Crystal, System, Theory, Remark, Result
gaseous LaCp, name: (cyclopentadienyl)lanthanum, ωB97M-V//ωB97X-D3(BJ), "a ground state's spin is unsure; spin-contaminated; not a one-electron transition, so may not be a spectrum's first strong band", change in the cation's energy on relaxing from the neutral's geometry -0.05 eV
NF3/fluorinated α-Al2O3(0001) (15.3 bridging F nm⁻²), "adsorbed as the whole molecule, 0.73 per square nanometre", r2SCAN+rVV10, -, shortest nonbonded distance from adsorbate F to surface F 2.86 Å; largest change in F-N bond length on adsorption 0.004 Å
adsorbed layer of oxygen atoms on the mixed Mo–N termination of beta-Mo2N(001), slab area 1.08 × 10⁻¹⁴ cm² per cell, rev-vdW-DF2, -, work function (0.9 per nm²) 4.22 eV; mean Bader charge per adsorbate (0.9 per nm²) -1.05 e; work function (3.7 per nm²) 4.55 eV; mean Bader charge per adsorbate (3.7 per nm²) -1.06 e; work function (5.6 per nm²) 4.69 eV; mean Bader charge per adsorbate (5.6 per nm²) -1.07 e
"Si(111), with one H on each top Si atom", "etch step (*Si)3SiF + F(g) → (*Si)2SiF2 + *Si• (F• breaking the Si-Si back bond), 1.15 nm² cell", RPBE//r2SCAN+rVV10, r2SCAN+rVV10 missed its lab check on barriers; a barrierless path may exist; its electronic state is in doubt; semilocal DFT tends to lower or remove radicals' barriers; the etchant has already bound at the start; the saddle covers only part of the step; the saddle may be that of another motion, reverse barrier (from an intermediate) 0.72 eV